Simulation summary

HSE06 predicts that Mg on Zr's site next to Ta on Zr's site in monoclinic ZrO2 [P21/c] (charge -2, spin 1/2, about C1 symmetry, nucleus: Zr with 7 O at 1.98 to 2.37 Å, 3.87 Å from the atom with the most spin) (remark: hardly checked against measurements for such a metal; the isotropic part is numerically unsure by about 3 MHz; the isotropic part lacks core polarization) has a smallest-magnitude principal value of the ⁹¹Zr hyperfine tensor of 3.06 MHz, an A(⁹¹Zr) principal value (middle in magnitude) of 4.64 MHz and a largest-magnitude principal value of the ⁹¹Zr hyperfine tensor of 7.24 MHz.
HSE06 gives Zr on Al's site next to interstitial H in wurtzite AlN [P63mc] (charge +1, spin 1/2, about Cs symmetry, nucleus: Zr with 5 N at 2.04 to 2.90 Å and 1 H at 2.09 Å, part of the defect, 2.09 Å from the atom with the most spin) (remark: this charge is never the stable one; the isotropic part is numerically unsure by about 3 MHz; the isotropic part lacks core polarization) a smallest-magnitude principal value of the ⁹¹Zr hyperfine tensor of -11.5 MHz, an A(⁹¹Zr) principal value (middle in magnitude) of 28.2 MHz and a largest-magnitude principal value of the ⁹¹Zr hyperfine tensor of 28.8 MHz.
HSE06 gives W on Hf's site next to a vacancy of O in HfZrO4 [Pc] (polar orthorhombic phase, Hf and Zr in alternate (001) planes, charge 0, spin 1, on the O site with 2 Hf and 2 Zr at a mean 2.19 Å, about C1 symmetry, nucleus: Zr with 6 O at 2.07 to 2.21 Å, 3.33 Å from the atom with the most spin) (remark: hardly checked against measurements for such a metal; the isotropic part is numerically unsure by about 3 MHz; the isotropic part lacks core polarization) a smallest-magnitude principal value of the ⁹¹Zr hyperfine tensor of 12.9 MHz, an A(⁹¹Zr) principal value (middle in magnitude) of 13.8 MHz and a largest-magnitude principal value of the ⁹¹Zr hyperfine tensor of 17.1 MHz.
HSE06 predicts that Hf on Y's site next to Zr on Y's site in cubic Y2O3 [Ia-3] (charge +1, spin 1/2, on the Y site with 6 O at a mean 2.28 Å and the Y site with 6 O at a mean 2.28 Å, about C1 symmetry, nucleus: Zr with 6 O at 2.11 to 2.26 Å, part of the defect and with the most spin) (remark: hardly checked against measurements for such a metal; much of the isotropic part may be the PAW potential's error; the isotropic part is numerically unsure by about 3 MHz; the orbital term is left out, and may be large; the isotropic part lacks core polarization) has a smallest-magnitude principal value of the ⁹¹Zr hyperfine tensor of -18.5 MHz, an A(⁹¹Zr) principal value (middle in magnitude) of -30.8 MHz and a largest-magnitude principal value of the ⁹¹Zr hyperfine tensor of -58.1 MHz.
HSE06 gives a pair made of a F-for-O substitution and the Zr vacancy in zircon (ZrSiO4) (charge 0, spin 1/2, about C1 symmetry, nucleus: Zr with 8 O at 2.13 to 2.28 Å, 4.16 Å from the atom with the most spin) (remark: this charge is never the stable one; the isotropic part is numerically unsure by about 3 MHz; the isotropic part lacks core polarization) a smallest-magnitude principal value of the ⁹¹Zr hyperfine tensor of 0.59 MHz, an A(⁹¹Zr) principal value (middle in magnitude) of 0.88 MHz and a largest-magnitude principal value of the ⁹¹Zr hyperfine tensor of 1.15 MHz.